Crystal; Symmetry; Case; Method; Remark; Atomic p spin population ρp (PAW sphere) [electrons]
monoclinic zirconium dioxide; -; N-Ga pair (N(O)–Ga(Zr)), charge -1, spin 1/2, on the O site with 3 Zr at a mean 2.09 Å, about C1 symmetry, nucleus: O with 3 Zr at 2.05 to 2.17 Å, 2.8 Å from the atom with the most spin; HSE06; this charge is never the stable one; 0.027
α-aluminum oxide; R-3c, rhombohedral; Zn-Mg pair (Zn(Al)–Mg(Al)), charge -1, spin 1/2, about C1 symmetry, nucleus: O with 3 Al at 1.83 to 1.96 Å and 1 Zn at 2.12 Å, 2.52 Å from the atom with the most spin; HSE06; HSE06, which gave the structure, may spread the hole too far; 0.066
baddeleyite-type hafnia; -; Lu-La pair (Lu(Hf)–La(Hf)), charge -1, spin 1/2, about C1 symmetry, nucleus: O with 1 Hf at 2.07 Å, 1 O at 2.13 Å, 1 Lu at 2.14 Å and 1 La at 2.30 Å, with the most spin; HSE06; this charge is never the stable one; 0.466
gallium nitride; -; Be-Al pair (Be(Ga)–Al(Ga)), charge 0, spin 1/2, about Cs symmetry, nucleus: Be with 3 N at 1.71 Å, part of the defect, 2.68 Å from the atom with the most spin; HSE06; -; -0.002